Simulation summary

A Ru_{V} center in B-vanadium pentoxide (1 of 8 replaced) was studied in DFT (r2SCAN), where its total spin magnetic moment of the cell equals 3 μB. An Al_{P}^{0} center (site 3 of 7) in In5GaAlP7 in R3m, rhombohedral (calculated in a cell of 42 atoms) was studied in r²SCAN+D3(BJ)-ATM (remark: doubtful), where its total spin magnetic moment of the cell equals 0.248 μB and its largest on-site spin moment equals 0.035 μB. A neutral Se vacancy in TlCuMnSe2 in I-4m2 (25-atom cell) was studied in TM (remark: not the ground state), where its total spin magnetic moment of the cell equals 25 μB and its largest on-site spin moment equals 4.263 μB. An As_{Se} center (site 3 of 3) in Ge2SSe3 in Cm, monoclinic (doped with 16.7% arsenic) was studied in DFT (LDA), where its total spin magnetic moment of the cell equals 1 μB and its largest on-site spin moment equals 0.281 μB. Within r²SCAN+rVV10, a Ni_{W} center in tetragonal tungsten trioxide in P4/ncc, tetragonal (doped with 12.5% nickel) is found to have a total spin magnetic moment of the cell of 2 μB. A V_{H}^{0} center in LaOH in R-3m, rhombohedral (calculated in a cell of 24 atoms) was studied in MVS, where its total spin magnetic moment of the cell equals 1 μB and its largest on-site spin moment equals 0.070 μB. A Ga_{Ge} center (6-fold site) in SrGe2O5 in C2/c, monoclinic (1 of 8 replaced) was studied in vdW-DF2, where its total spin magnetic moment of the cell equals 1 μB and its largest on-site spin moment equals 0.229 μB. Within DFT-PBEsol, a V_{Al}^{0} center (site 2 of 2) in Ga6Al2NP7 in Cm, monoclinic (calculated in a cell of 48 atoms) (remark: doubtful) is found to have a total spin magnetic moment of the cell of 0.352 μB and a largest on-site spin moment of 0.071 μB. A V_{P}^{0} center (site 2 of 6) in In7P6Sb in R3m, rhombohedral (calculated in a cell of 42 atoms) was studied in r²SCAN+D3(BJ)-ATM (remark: doubtful: the moment doesn't fit the electron count, so bands are partly filled on this k-mesh), where its total spin magnetic moment of the cell equals 0.625 μB and its largest on-site spin moment equals 0.063 μB. Within PBEsol+SOC, a Re_{Ni} center in hexagonal perovskite barium nickelate (1 of 6 replaced) is found to have a total spin magnetic moment of the cell of 2.997 μB, a largest on-site spin moment of 0.911 μB and a magnitude of the largest atomic orbital magnetic moment of 0.051 μB. A Re_{Mg} center in wurtzite magnesium telluride in P63mc, hexagonal (1 of 24 replaced) was studied in DFT-PBEsol, where its total spin magnetic moment of the cell equals 5 μB and its largest on-site spin moment equals 3.097 μB. Ir substituting for Ge in GeS2 in I-42d (10% Ir) was studied in TASK, where its total spin magnetic moment of the cell equals 1 μB and its largest on-site spin moment equals 0.513 μB.